DFT results

With mBJ, we obtain for Al5NAs4 in #8 a calculated largest energy gap near the Fermi level of 1.336 eV and a calculated energy of the lowest unoccupied state relative to the highest occupied state of 1.336 eV. Calculations on ordered Mg0.2Zn0.8Se0.2Te0.1S0.7 in #6 with PBEsol+D3(BJ) (remark: doubtful: it includes the strain energy of another functional's geometry) yield a ΔEf of -0.81 eV/atom. Calculations on the (110) facet of FePt4Ni4 in #139 (11.1 Å film) with WC yield a magnetization M of 0.82 μ_B/atom. Calculations on Cu substituting for V in scheelite-type YVO4 in I41/a (1 in 4) with M06-2X yield a calculated energy of the lowest unoccupied state relative to the highest occupied state of 2.763 eV, a net spin magnetisation per cell of 4 μB and a highest spin moment of any atom of 0.900 μB. With LDA, we obtain for a neutral Pt vacancy in BaRhPtIn2 in P4/nmm (30-atom cell, from the pure elements) (remark: doubtful: it includes the strain energy of another functional's geometry) a formation energy E_f of 1.60 eV. Calculations on neutral V_Al (next to 12 Al) in CoCuAl4 in #156 (24-atom cell, from the pure elements) with LDA (remark: doubtful: it includes the strain energy of another functional's geometry) yield a formation energy E_f of 0.89 eV. Calculations on the (110) facet of Rb2PdF3Br in #38 (7.2 Å film) with SevenNet-0 (machine-learned potential) (remark: doubtful: the cells may differ in a second way, such as a distortion that only some of them made, so their differences needn't come from the stated change) yield a surface energy γ of 0.20 J/m². With HSE03, we obtain for Ta substituting for V in WV2O6 in P42/mnm (1 in 8) a net spin magnetisation per cell of 16 μB and a highest spin moment of any atom of 1.835 μB. With HSE06, we obtain for neutral V_Si in Zr3FeAl3Si2 in #157 (27-atom cell, from the pure elements) (remark: doubtful: it includes the strain energy of another functional's geometry) a formation energy E_f of 2.54 eV. Calculations on the (101) facet of AgCu5Zn4 in #123 (8.6 Å film) with LDA (remark: doubtful: the k-mesh, or the interpolation on it, may be too coarse) yield an electronic DOS in a window of about ±0.2 eV centered on the Fermi energy of 0.318 states/eV per atom. With HSE06, we obtain for the (10-10) facet of La3NiSn in #194 (19.2 Å film) an electronic DOS in a window of about ±0.2 eV centered on the Fermi energy of 0.777 states/eV per atom. With MS-PBEl, we obtain for S substituting for P (next to 1 Al and 3 Ga) in Ga2Al3N3P2 in R3m (1 in 8) (remark: doubtful: it includes the strain energy of another functional's geometry) a substitution energy E_sub of -0.44 eV.